Simulation summary

According to r2SCAN+U, hexagonal CaO2Ti in P6_3/mmc has a crystallographic density Dx of 4.43 g/cm³ and an energy above the lowest-energy combination of other phases of 210 meV/atom.
According to r2SCAN, cubic AuNb3 in Pm-3m has a crystallographic density Dx of 11.17 g/cm³, an energy above the lowest-energy combination of other phases of 105 meV/atom, a cohesive energy (E_coh) of 5.71 eV/atom and a total DOS at the Fermi energy of 1.31 per eV per atom.
At the r2SCAN level, rhombohedral IrO6Y3 in R-3 shows a crystallographic density Dx of 6.83 g/cm³, an energy above the lowest-energy combination of other phases of 78 meV/atom and a cohesive energy (E_coh) of 6.70 eV/atom.
At the r2SCAN level, cubic Co25Ni4 in I-43m shows a crystallographic density Dx of 9.01 g/cm³, an energy above the lowest-energy combination of other phases of 72 meV/atom, a cohesive energy (E_coh) of 4.66 eV/atom and a total DOS at the Fermi energy of 0.96 per eV per atom.
According to r2SCAN, rhombohedral BiNaSeTe in R3m has a crystallographic density Dx of 6.12 g/cm³, an energy above the lowest-energy combination of other phases of 6 meV/atom and a cohesive energy (E_coh) of 2.79 eV/atom.
At the r2SCAN+rVV10 level, PbSe4 in P21 shows a crystallographic density Dx of 6.14 g/cm³ and a cohesive energy (E_coh) of 3.01 eV/atom.
At the r2SCAN level, hexagonal Be2Te3Zn in P6_3mc shows a crystallographic density Dx of 5.24 g/cm³.
According to PBEsol, orthorhombic NaSTl in Pnma has a crystallographic density Dx of 5.98 g/cm³ and an energy above the lowest-energy combination of other phases of 36 meV/atom.
At the r2SCAN level, orthorhombic HfO4Pt in Cmmm shows a crystallographic density Dx of 10.30 g/cm³, an energy above the lowest-energy combination of other phases of 54 meV/atom and a cohesive energy (E_coh) of 6.06 eV/atom.
According to r2SCAN+U, triclinic CuMn2NiO6 in P1 has a crystallographic density Dx of 5.71 g/cm³ and an energy above the lowest-energy combination of other phases of 17 meV/atom.
At the r2SCAN level, hexagonal BBeHf in P-6m2 shows a crystallographic density Dx of 9.76 g/cm³, an energy above the lowest-energy combination of other phases of 8 meV/atom, a cohesive energy (E_coh) of 6.11 eV/atom and a total DOS at the Fermi energy of 0.30 per eV per atom.
At the r2SCAN+rVV10 level, tetragonal As2Ga3LiSe2 in P-4m2 shows a crystallographic density Dx of 4.79 g/cm³, an energy above the lowest-energy combination of other phases of 13 meV/atom and a cohesive energy (E_coh) of 3.51 eV/atom.
According to r2SCAN, trigonal B4Li5 in P-3m1 has a crystallographic density Dx of 1.14 g/cm³, a cohesive energy (E_coh) of 3.70 eV/atom and a total DOS at the Fermi energy of 0.283 per eV per atom.
At the r2SCAN level, hexagonal NaS2Ta in P-6m2 shows a crystallographic density Dx of 6.26 g/cm³, an energy above the lowest-energy combination of other phases of 14 meV/atom and a cohesive energy (E_coh) of 5.09 eV/atom.
At the r2SCAN level, Ti2CN in R-3m shows a crystallographic density Dx of 5.16 g/cm³, an energy above the lowest-energy combination of other phases of 8 meV/atom, a cohesive energy (E_coh) of 6.94 eV/atom and a total DOS at the Fermi energy of 0.33 per eV per atom.
According to r2SCAN, stannite Ag2Se4SiZn has a crystallographic density Dx of 5.37 g/cm³, an energy above the lowest-energy combination of other phases of 42 meV/atom and a cohesive energy (E_coh) of 3.18 eV/atom.
At the r2SCAN level, rhombohedral MgMo6S8 in R-3 shows a crystallographic density Dx of 5.20 g/cm³, an energy above the lowest-energy combination of other phases of 31 meV/atom, a cohesive energy (E_coh) of 4.83 eV/atom and a total DOS at the Fermi energy of 0.61 per eV per atom.
According to r2SCAN, tetragonal Co2Fe5Ni in I4/mmm has a crystallographic density Dx of 8.21 g/cm³, an energy above the lowest-energy combination of other phases of 21 meV/atom, a cohesive energy (E_coh) of 4.81 eV/atom and a total DOS at the Fermi energy of 0.61 per eV per atom.
According to r2SCAN, Li2O in P42/mnm has a crystallographic density Dx of 1.77 g/cm³, an energy above the lowest-energy combination of other phases of 73 meV/atom and a cohesive energy (E_coh) of 3.91 eV/atom. When Li2O (Fm-3m) is measured, the cohesive energy is 3.99 eV per atom (atomization enthalpy at 298 K, from measured heats, thermochemical cycle). When Li2O (fluorite, Fm-3m) is measured, the density is 2.01 g/cm³ (X-ray).
According to r2SCAN, Rh6VO4(PO4)5 in Imm2 has a crystallographic density Dx of 4.46 g/cm³, an energy above the lowest-energy combination of other phases of 7 meV/atom and a cohesive energy (E_coh) of 5.14 eV/atom.
At the r2SCAN level, orthorhombic K5Te in Pmmn shows a crystallographic density Dx of 1.45 g/cm³, an energy above the lowest-energy combination of other phases of 128 meV/atom, a cohesive energy (E_coh) of 1.57 eV/atom and a total DOS at the Fermi energy of 0.46 per eV per atom.
According to r2SCAN, cubic Mo7Si in Pm-3 has a crystallographic density Dx of 9.50 g/cm³, an energy above the lowest-energy combination of other phases of 116 meV/atom, a cohesive energy (E_coh) of 5.56 eV/atom and a total DOS at the Fermi energy of 0.76 per eV per atom.
According to r2SCAN, monoclinic vanadium dioxyfluoride (VO2F) in P2_1/c has a crystallographic density Dx of 3.02 g/cm³ and a cohesive energy (E_coh) of 5.44 eV/atom.
According to r2SCAN, cinnabar mercury telluride has a crystallographic density Dx of 8.32 g/cm³, an energy above the lowest-energy combination of other phases of 34 meV/atom and a cohesive energy (E_coh) of 1.53 eV/atom. In experiments on HgTe (F-43m), the cohesive energy is 295 kJ/mol (heats of formation). In experiments on HgTe (zincblende, F-43m), the density is 8.076 g/cm³ (300 K).
According to r2SCAN, monoclinic C5Li in C2/m has a crystallographic density Dx of 2.24 g/cm³, an energy above the lowest-energy combination of other phases of 18 meV/atom, a cohesive energy (E_coh) of 6.62 eV/atom and a total DOS at the Fermi energy of 0.16 per eV per atom.
According to r2SCAN, orthorhombic SiTa in Cmcm has a crystallographic density Dx of 11.48 g/cm³, an energy above the lowest-energy combination of other phases of 139 meV/atom, a cohesive energy (E_coh) of 6.75 eV/atom and a total DOS at the Fermi energy of 0.47 per eV per atom.
At the r2SCAN level, HfNb3Zn in P4mm shows a crystallographic density Dx of 9.66 g/cm³, an energy above the lowest-energy combination of other phases of 18 meV/atom, a cohesive energy (E_coh) of 5.51 eV/atom and a total DOS at the Fermi energy of 0.93 per eV per atom.
At the r2SCAN level, tetragonal O5RuSr3 in P4/mmm shows a crystallographic density Dx of 5.58 g/cm³, an energy above the lowest-energy combination of other phases of 20 meV/atom, a cohesive energy (E_coh) of 5.35 eV/atom and a total DOS at the Fermi energy of 0.23 per eV per atom.
At the r2SCAN+U level, tetragonal O9SnV4 in P4/n shows a crystallographic density Dx of 4.49 g/cm³.
At the r2SCAN level, tetragonal Ga10Pt3Ru3 in P-4n2 shows a crystallographic density Dx of 10.79 g/cm³, an energy above the lowest-energy combination of other phases of 40 meV/atom, a cohesive energy (E_coh) of 4.52 eV/atom and a total DOS at the Fermi energy of 0.09 per eV per atom.
According to r2SCAN, orthorhombic AgBa8P5 in P222_1 has a crystallographic density Dx of 4.72 g/cm³, an energy above the lowest-energy combination of other phases of -3 meV/atom and a cohesive energy (E_coh) of 3.72 eV/atom.
According to r2SCAN, cubic BaNbO3 in P23 has a crystallographic density Dx of 6.05 g/cm³, an energy above the lowest-energy combination of other phases of 191 meV/atom, a cohesive energy (E_coh) of 6.32 eV/atom and a total DOS at the Fermi energy of 0.20 per eV per atom.